With scalar-relativistic r2SCAN, we obtain for the Ga–Cd pair (neutral atoms, isolated) (lowest electronic state found, the interaction energy over the bare nuclei's repulsion) (remark: not checked against measurements) a screening function (0.7 Å apart) of 0.0225, a screening function (0.8 Å apart) of 0.0159, a screening function (0.9 Å apart) of 0.0113, a screening function (1 Å apart) of 0.00796, a screening function (1.1 Å apart) of 0.00548 and a screening function (1.2 Å apart) of 0.00377.
With ωB97M-V//ωB97X-D3(BJ), we obtain for TaCl2(NH2)⁻(g) → TaCl(NH2)⁻(g) + Cl(g) (remark: not checked against measurements; a ground state's spin is unsure) a dissociation energy at 0 K of 4.85 eV.
Calculations on the etch step (*Si)2(*SiCl)SiCl → (*Si)2SiCl2 + *Si (Cl moving from its neighbour; once the site has reacted with 1 Cl2) on dimer-reconstructed clean (100) surface of silicon, p(2×2) with buckled dimers (1.18 nm² cell) with r2SCAN+rVV10 yield a zero-point correction to the activation barrier of -0.03 eV.
With RPBE//rev-vdW-DF2, we obtain for the reaction Rh(MeCp)(chd)(g) + 24 H2O(g) → Rh(s) + 12 CO2(g) + 63/2 H2(g) (chd: 1,3-cyclohexadiene) (remark: this method missed its lab check, putting depositions too far uphill) an electronic reaction energy of 9.64 eV, a reaction free energy with each gas at 1 bar (200 °C) of -5.30 eV, a reaction free energy with each gas at 1 bar (300 °C) of -7.26 eV and a reaction free energy with each gas at 1 bar (400 °C) of -9.31 eV.
With RPBE, we obtain for diffusion of the Mo vacancy along the coincidence interface of tetragonal MoSi2(110) with Ru(0001) (matched at 7:19 surface cells, rotated by 4.2°, Ru strained by 1.6% and 1.3%) (remark: the same calculation in r2SCAN missed its lab check; an idealized interface) a migration barrier (along [-111]) of 3.29 eV, a migration barrier (in the plane, perpendicular to [-111]) of 3.29 eV, a migration barrier in the easiest direction minus the bulk's of -2.04 eV and a migration barrier in the easiest direction minus the bulk's, plus the segregation energy of -3.57 eV.
Calculations on the reaction Ga-O + H2 → Ga-H + H-O of one molecule with one Ga-O bond in a-InGaZnO4 (mean over 3 typical bonds) with r2SCAN+rVV10 (remark: this method missed its lab check on reaction energies; a learned potential made the glass; the search is unsure in glasses with a metal; reducing the cations instead may be far more favourable; at some sites the attacked bond doesn't fully break) yield a reaction energy (from the free gas and the empty glass, negative if favourable) of 0.92 eV.
Calculations on the reaction HCOOH → O2CH* + H* (by O-H scission) on a-Al2O3 with a surface OH coverage of 7.2 per nm² (1.11 nm² cell) with optB88-vdW//r2SCAN+rVV10 (remark: r2SCAN+rVV10 missed its lab check on barriers; one patch of a glass that a learned potential made; the slab has a lower form) yield a transition-state energy (relative to the separated reactants) of -1.03 eV.
With r²SCAN, we obtain for a single Ru atom inserted into an amorphous SiCN:H network with 21 at.% H (charge 0, mean over cells) (remark: not checked against measurements; the glass is a bond-switching model; an electronic state is unsure; the guest binds to a flaw of the glass in some cells; a lower path may be missing) a barrier to migrate 10 Å from its lowest site of 5.62 eV.
With ωB97M-V//r2SCAN+rVV10, we obtain for the reaction O-H* + HfCp2Cl2 → O-Hf(C5H5)Cl2* + CpH (HfCp2Cl2 = dichlorobis(cyclopentadienyl)hafnium) at a full inhibitor layer of bis(dimethylamino)dimethylsilane (bound by SiMe2(NMe2)2 + H* → SiC4H12N* + C2H7N; 1.7 per nm²) on a-HfO2 with a surface OH coverage of 6.7 per nm² (1.19 nm² cell) (remark: not checked against measurements; from a constrained structure, not a true saddle; one patch of a glass that a learned potential made) a transition-state energy (relative to the separated reactants) of 1.59 eV, an activation barrier (from the adsorbed state) of 2.38 eV and a shift of the transition-state energy by the inhibitor (inhibited less uninhibited surface, each at its best site) of 2.25 eV.
With rev-vdW-DF2//r2SCAN+rVV10, we obtain for the reaction Hf(NMe2)4 → Hf(NMe2)3* + NMe2* (Hf(NMe2)4 = tetrakis(dimethylamido)hafnium) at a full inhibitor layer of ethanethiol (bound by EtSH → C2H5S* + ½ H2; 6.1 per nm²), less one molecule per cell, on bare W(110) (1.48 nm² cell) (remark: not checked against measurements) a reaction energy (from the separated reactants to the adsorbed products) of 0.89 eV.
With optB88-vdW//rev-vdW-DF2, we obtain for CHCC(O)CHCCC on Ir(211) (remark: the same calculation in rev-vdW-DF2 missed its lab check) a formation energy (against CH4(g), H2O(g) and H2(g)) of 8.64 eV.
With harmonic transition-state theory on rev-vdW-DF2, we obtain for the surface reaction MoF6(ads) + SiH3(ads) → MoF5(ads) + SiH3F(ads) on Si-terminated Mo3Si(110) (remark: this method missed its lab check on barriers; DFT didn't follow the whole path; further bonds break past the saddle) a log10 of the forward rate constant in s⁻¹ (200 °C, per site at unit coverages) of 5.7, a log10 of the forward rate constant in s⁻¹ (300 °C, per site at unit coverages) of 6.7, a log10 of the forward rate constant in s⁻¹ (400 °C, per site at unit coverages) of 7.4 and a log10 of the backward rate constant in s⁻¹ (300 °C, per site at unit coverages) of -4.8.
With r2SCAN+rVV10//rev-vdW-DF2, we obtain for H-precovered Ru(0001) (9.8 H per nm²) with adsorbed Ru(CO)4 (1.02 nm² cell) (remark: the same calculation in rev-vdW-DF2 missed its lab check on clean surfaces; it may split as it lands; an adsorbed state may be short-lived) a change in adsorption energy from the clean surface (positive if weaker) of 0.89 eV.
Calculations on N on O's site next to N on O's site in rutile SnO2 (P42/mnm) (in its lowest form at each charge) with DD-r2SCAN (remark: not checked against measurements) yield a relaxation volume (charge -1, Fermi level at the valence band top) of 6.1 Å³ and a relaxation volume (charge -1, Fermi level at the conduction band bottom) of -2.5 Å³.
Calculations on Sc on Ga's site at the antiphase boundary on (110) in GaSb (F-43m) (charge 0, relative to its site in the bulk) with HSE06 on r2SCAN geometries (VASP) (remark: not checked against measurements) yield a site energy (1.0 Å from the fault's middle, beside 1 Ga and 3 Sb) of 0.531 eV and a site energy (3.3 Å from the fault's middle, beside 4 Sb) of -0.033 eV.
Calculations on Ni(tmeda)(C2H4)Cl adsorbed on Ni(111) (tmeda: tetramethylethylenediamine) with RPBE//rev-vdW-DF2 (remark: the same calculation in rev-vdW-DF2 missed its lab check; some starts fell apart, so it may be short-lived) yield a formation energy (against Ni(s), CH4(g), NH3(g), HCl(g) and H2(g)) of 9.47 eV.
With rev-vdW-DF2, we obtain for splitting of chemisorbed SiH3N(CH3)2 into adsorbed SiH2N(CH3)2 and a hydrogen adatom on Si-terminated TaSi2(10-12) (remark: this method missed its lab check) an activation barrier from the adsorbed reactant of 0.10 eV and an energy of the transition state relative to the gas-phase reactant of -1.55 eV.
With transition-state theory on r2SCAN+rVV10, we obtain for a single Al adatom at a B-type step on Al(111) with Si in every other edge site (remark: this method missed its lab check on barriers; the added element's arrangement is assumed; only a scale, as the barrier is under 3 kT) a rate per path of hopping on the terrace (250 °C) of 2.6e+11 s⁻¹ and a rate per path of hopping on the terrace (400 °C) of 4.8e+11 s⁻¹.
Calculations on an O vacancy near the interface of SiO2 on the polar faces of 4H-SiC (2.5 Å into the amorphous SiO2 from interface 2, the C face, (000-1), of 4H-SiC against SiO2, at a site bonded to 2 Si) with HISS (remark: one site in one model; a metastable level in HSE06; the same calculation in HSE06 missed its lab check) yield a transition level above valence band of 4H-SiC (+2/+1) of 1.23 eV and a transition level above valence band of 4H-SiC (+1/0) of 0.24 eV.
Calculations on O on F's site in α-AlF3 (R-3c) with r²SCAN (remark: the spin is unsure) yield a unpaired electrons (charge +1) of 2, a unpaired electrons (charge 0) of 1, a unpaired electrons (charge -1) of 0.0, a local moment on the O atom (charge +1, in its PAW sphere) of 1.43 μB and a local moment on the O atom (charge 0, in its PAW sphere) of 0.74 μB.
With r2SCAN-D4//ωB97X-D3(BJ), we obtain for an intermediate of the gas-phase abstraction NiCl2 + CH3 → NiCl + CH3Cl (doublet, with both the old and the new bonds) (remark: not checked against measurements; spin-contaminated) an enthalpy at 298 K relative to the separated reactants of -58.5 kJ/mol.
Calculations on butanal adsorbed on amorphous SiO2 with 4.1 Si-CH3 per nm² (coverage 0.69 per nm², reacted: C5H11O (with CH3 from the surface, on Si)) with r2SCAN+rVV10 (remark: not checked against measurements; one small patch, and a learned potential made the glass; other products may be lower) yield a reactive adsorption energy from the gas (negative if exothermic) of -1.97 eV.
Calculations on γ-MoC (r2SCAN structure) with LAK yield a ballistic conductance per area (across the (0001) plane) of 0.317 ×10¹⁵ S/m², a ballistic conductance per area (across the (10-10) plane) of 0.419 ×10¹⁵ S/m², a ballistic conductance per area (across the (11-20) plane) of 0.421 ×10¹⁵ S/m² and a ballistic conductance per area (across the (10-11) plane) of 0.419 ×10¹⁵ S/m².
With scalar-relativistic ωB97M-V, we obtain for the Zn–Ir pair (neutral atoms, isolated) (lowest electronic state found, relative to the separate atoms) (remark: not checked against measurements) an interaction energy (0.35 Å apart) of 8044.9 eV, an interaction energy (0.4 Å apart) of 5459.3 eV, an interaction energy (0.45 Å apart) of 3837.8 eV, an interaction energy (0.5 Å apart) of 2760.1 eV, an interaction energy (0.6 Å apart) of 1452.9 eV and an interaction energy (0.7 Å apart) of 791.3 eV.
With r2SCAN + spin-orbit coupling + Boltzmann transport with a constant mean free path, we obtain for CaNiGe (P4/nmm) (r2SCAN structure) (remark: not checked against measurements) a transverse orbital magnetoresistance Δρ/ρ (averaged over three axes, with field times mean free path at 100 T nm) of 1.2 %, a transverse orbital magnetoresistance Δρ/ρ (averaged over three axes, with field times mean free path at 1000 T nm) of 35 %, a longitudinal orbital magnetoresistance Δρ/ρ (averaged over three axes, with field times mean free path at 100 T nm) of 0.53 % and a longitudinal orbital magnetoresistance Δρ/ρ (averaged over three axes, with field times mean free path at 1000 T nm) of 13 %.
Calculations on the reaction Ni(CO)4(g) + SiH3N(CH3)2(g) → NiSi(s) + CH3NCH2(g) + 4 CO(g) + 2 H2(g) with ωB97M(2) with measured sublimation enthalpies and rev-vdW-DF2's formation energy of the solid (remark: the same calculation in ωB97M-V missed its lab check) yield a reaction enthalpy at 298 K of 4.23 eV.
Calculations on the surface reaction CH3N(CH2)CH3_ads → CH3N(CH2)CH2_ads + H_ads on IrAl(110), Al/Ir termination with rev-vdW-DF2 (remark: not checked against measurements) yield a reaction energy (each species adsorbed separately) of -0.50 eV.
Calculations on a tungsten-for-lithium substitution (W_Li) in LiNbO3-type LiTaO3 (with the pure elements as reservoirs) with HSE06 (remark: a hybrid suits this metal reservoir poorly; not checked against measurements) yield a formation energy with Fermi level at valence band top (charge +4) of -10.40 eV, a formation energy with Fermi level at valence band top (charge +3) of -6.88 eV, a formation energy with Fermi level at valence band top (charge +2) of -3.07 eV, a formation energy with Fermi level at valence band top (charge +1) of 1.30 eV and a formation energy with Fermi level at valence band top (charge -1) of 10.34 eV.
With r2SCAN with HSE06 band edges, we obtain for interstitial iron (Fe_i) in ZrO2 (P42/nmc) (remark: a lower state may be missing) a zero phonon line (electron capture at charge +3) of 3.06 eV, a relaxation energy (electron capture at charge +3) of 0.91 eV, a mean phonon energy (electron capture at charge +3) of 67 meV, a lower bound on the Huang Rhys factor (electron capture at charge +3) of 13.7, a classical barrier to nonradiative capture (electron capture at charge +3) of 1.26 eV and an emission width at 300 K (electron capture at charge +3) of 0.63 eV.
With RPBE on rescaled r2SCAN geometries, we obtain for a free-standing [001] NW (diameter 0.77 nm) of WSi2 (I4/mmm) (27 atoms per repeat, as W9Si18, 300 K, current along the wire) (remark: not checked against measurements; the k-mesh may miscount a channel; run without spin, though it may be magnetic) a ballistic conductance of 8.26 G₀, a ballistic conductance per cross-sectional area of 1.35 ×10¹⁵ S/m², a ratio to the bulk's ballistic conductance per area of 9.49 and a ratio to the bulk's conductivity (at the same constant relaxation time) of 6.10.
Calculations on a near-interface Ga dangling bond with three N back-bonds at SiO2 on both polar faces of GaN (0.7 Å into the GaN from interface 1, the Ga face, (0001), of GaN against SiO2, total charge 0, reaction: among the atoms of Ga• + HCl, a step that breaks O-H and forms Ga-Cl) with r²SCAN (remark: one path at one site in one model; a more direct path may be much lower; a doubtful saddle; no saddle lies above both ends; not checked against measurements) yield an energy of the transition state relative to the neutral dangling bond alone and HCl in the gas of 0.53 eV.
Calculations on wurtzite GaN with Sc on 50% of the cation sites ((0001) film at -2% biaxial strain, one quasi-random Ga24Sc24N48 cell) with r2SCAN+rVV10 (remark: the same calculation in HSE06 missed its lab check) yield a calculated band gap (counting any defect levels) of 3.34 eV.